adsorbed Rh(CF3C(O)CC(CF3)O) on Rh(111) was studied in r2SCAN+rVV10//rev-vdW-DF2 (remark: the same calculation in rev-vdW-DF2 missed its lab check; the slab's lower magnetic state isn't used), where its ΔEf (vs. Rh(s), H2O(g), CH4(g), HF(g), H2(g)) equals 10.55 eV.